{"compound": "KLaS2 (11-20)", "space_group": "R-3m", "system": "6.4 Å film", "method": "DFT (LDA)", "electron affinity [eV]": 2.61}
{"compound": "RbKGeF6", "space_group": "P3m1", "method": "r2SCAN+D3(BJ)", "bulk modulus [GPa]": 36}
{"compound": "BaSrTiRuO6", "space_group": "F-43m", "method": "MS-PBEl", "formation energy [eV/atom]": -2.44}
{"compound": "MgZn4Se5", "space_group": "I-4", "system": "neutral Se vacancy (next to 1 Mg and 3 Zn), 30-atom cell", "method": "hybrid DFT (HSE06)", "mean outward shift of the defect site's first shell of neighbours [Å]": -0.233, "largest shift of a host atom [Å]": 0.679}
{"compound": "ZrPdSn", "space_group": "P63/mmc", "method": "DFT (r2SCAN)", "lattice constant a [Å]": 4.665, "lattice constant c [Å]": 6.143}
{"compound": "Hf2TaSi2", "space_group": "P4/mbm", "method": "PET-OMat-S (machine-learned potential)", "remark": "without LO-TO splitting", "highest zone-center phonon [cm-1]": 444}
{"compound": "Ag8Cu (100)", "space_group": "C2/m", "system": "8.7 Å film", "method": "DFT-PBEsol", "surface energy [J/m2]": 1.18}
{"compound": "USbS", "space_group": "P4/nmm", "system": "(100) surface, 6.0 Å film", "method": "DFT-PBEsol", "mean distance to the nearest neighbour [Å]": 2.756, "distance between the film's outermost nuclei [Å]": 4.473, "shortest distance between two atoms [Å]": 2.605}
{"compound": "Ag2SiSeTe2", "space_group": "Cm", "method": "DFT (r2SCAN)", "lattice constant a [Å]": 7.514, "lattice constant b [Å]": 13.15, "lattice constant c [Å]": 6.903}
{"compound": "CdSnO2", "space_group": "P21/m", "system": "(110) surface, 8.3 Å film", "method": "hybrid DFT (HSE06)", "calculated smallest direct gap [eV]": 2.130}
{"compound": "HfZrMo", "system": "(100) film, about 8 Å thick, with Ti for the outermost Zr", "method": "hybrid DFT (HSE06)", "density of states within about 0.2 eV of the Fermi level [states/eV per atom]": 0.882}
{"compound": "La3Pd2CuAl3 (10-10)", "space_group": "P-62m", "system": "18.8 Å film", "method": "BLYP", "work function [eV]": 1.65}
{"compound": "rock-salt CaO", "space_group": "Fm-3m", "system": "Ge substituting for O, 12.5% Ge", "method": "r2SCAN0", "calculated gap between filled and empty levels [eV]": 0.000, "net spin moment of the cell [μB]": 2, "largest spin moment on one atom [μB]": 0.770}
{"compound": "zircon-type ScVO4", "system": "vanadium-site La, 25% La", "method": "r2SCAN+D3(BJ)", "net spin moment of the cell [μB]": 2, "largest spin moment on one atom [μB]": 0.846}
{"compound": "Rb2Co2NiS4", "space_group": "Fmmm", "system": "neutral Ni on the Co site, 36-atom cell", "method": "DFT (r2SCAN)", "net spin moment of the cell [μB]": 7, "largest spin moment on one atom [μB]": 1.062}
{"compound": "GaSiO3", "space_group": "P-31m", "method": "DFT-PBEsol", "calculated smallest direct gap [eV]": 3.747}